The etch step (*Si)SiF3 + H2O(g) → *SiH + SiF3(OH)(g) (H2O breaking the last Si-Si back bond; once the site has reacted with 2 HF) on Si(100)-(2×1), with one H on each dimer atom (1.18 nm² cell) was studied in transition-state theory on rev-vdW-DF2//r2SCAN+rVV10 (remark: r2SCAN+rVV10 missed its lab check on barriers), where its log10 of the reaction rate per free site (s⁻¹) from the gas at 1 Torr and 25 °C equals -18.6, its log10 of the reaction rate per free site (s⁻¹) from the gas at 1 Torr and 250 °C equals -9.7, its log10 of the reaction rate per free site (s⁻¹) from the gas at 1 Torr and 600 °C equals -4.8, its log10 of the rate constant (s⁻¹) from the adsorbed state at 25 °C equals -11.9 and its log10 of the rate constant (s⁻¹) from the adsorbed state at 250 °C equals -1.9.

Within PBE0-D3(BJ) on r2SCAN+rVV10 geometries, P-doped silica glass (PSG, atomic P/Si = 1/8, Si32P4O74 supercell) (over 5 supercells of 110 atoms each) (remark: the glass is a bond-switching model) is found to have a calculated median Γ-point band gap including tail states of 7.79 eV.

Within DFT (r2SCAN), an extra Zr atom in amorphous Ta4N5 (relaxed from the largest voids, mean over sites) (remark: a learned potential made the glass) is found to have a Bader effective charge of Zr at the easiest hop's saddle, positive for electron loss of 1.95 e, an atoms-in-molecules (AIM) volume of Zr at the saddle of the easiest diffusion jump of 12.9 Å^3, a local magnetic moment of Zr at the transition state of the lowest-barrier jump of 0.0 Bohr magnetons and a nearest-neighbour distance of Zr at the saddle point of the lowest-barrier hop of 2.14 Å.

the gas-phase dissociative ionization e⁻ + MoCl(PMe3) → MoCl⁺ + PMe3 + 2 e⁻ was studied in r2SCAN-D4//ωB97X-D3(BJ) (remark: not checked against measurements), where its 0 K thermochemical limit for the reaction equals 10.01 eV.

SiCl3 on the (0001) surface of ruthenium was studied in rev-vdW-DF2, where its net Bader charge of the adsorbate equals -0.16 e, its work function shift on adsorption at 1 adsorbate per 1.02 nm² equals -0.04 eV and its upper end of the adsorbate's harmonic vibrational spectrum equals 529 cm^-1.

Within ωB97M-V/C-PCM//B3LYP-D4, the aqueous cleavage of the Sc-O bond of Sc(OH)2(H2O)-OSc(OH)2(H2O) (a cluster model of Sc2O3) by HF with H3O⁺ (3 further explicit waters, etchant at 1 mol/L, its parts already together, an alternative to the lowest path found, a path on which the metal first binds the new group) (remark: this method missed its lab check; the metal has fewer neighbors than in many solids, so may react far more easily than its film; the metal may hold too few waters; ωB97M-V's barriers on metals are below measured ones; forms with a further bridge, which can be much lower, were left out) is found to have a free energy of activation ΔG_act (25 °C, max. rise from reactants or any prior minimum) of 69.9 kJ/mol.

Within scalar-relativistic r2SCAN, an isolated pair of neutral Ni and As atoms (lowest electronic state found) is found to have an E(HOMO) at a distance of 2 Å of -5.33 eV.

The reaction O-H* + O-TiCl3* → (O)2TiCl2* + HCl (later ligand exchange; following O-H* + TiCl4 → O-TiCl3* + HCl; the grafted Ti is bonded to one O and two OH of the surface) on hydroxyl-covered α-Al2O3(0001) surface bearing 15.3 bridging OH groups nm⁻² (slab model with a 1.37 nm² lateral cell) was studied in ωB97M-V//r2SCAN+rVV10 (remark: r2SCAN+rVV10 missed its lab check on barriers), where its activation energy equals 1.17 eV, its reverse barrier from the adsorbed products equals 0.34 eV and its max(Ej − Ei) over all states i and later states j of the reaction path, including the desorbed state equals 1.29 eV.

Within HSE06 on r2SCAN geometries, an In atom (bonded to 5 O at 2.05 to 2.28 Å) in amorphous In2O3 (a-In2O3) (defect-free quenched configuration #2) (remark: such values missed their lab check, which had only other elements; a learned potential made the glass) is found to have a ¹¹⁵In C_Q of -154 MHz.

Within r2SCAN+rVV10, one Ru atom on free-standing graphene with a single C vacancy whose 3 rim atoms are replaced by N (where it lands) (remark: this method missed its lab check) is found to have an atom-to-midplane distance of the sheet of 1.27 Å.

Within r2SCAN+rVV10, rocksalt Al0.67Sc0.33N with O on 6.25% of the anion sites and compensating vacancies on 2.08% of the cation sites (0 GPa, Al31Sc16N45O3 quasirandom supercell, single configuration) (remark: this method missed its lab check) is found to have an energy relative to the wurtzite phase of 91.0 meV per formula unit.

Within r2SCAN+rVV10, the 180° domain wall on (11-20) in wurtzite BN (the armchair inversion boundary, at +4% biaxial strain across the polar axis) (remark: not checked against measurements; small changes of the gap are unreliable) is found to have a calculated bandgap energy (of a single domain, on the supercell's k-mesh) of 5.9 eV, a calculated bandgap energy (with the walls, on the supercell's k-mesh) of 5.8 eV, a ΔEv (relative to single domain) of -0.02 eV and a conduction-band edge shift relative to a single domain of -0.07 eV.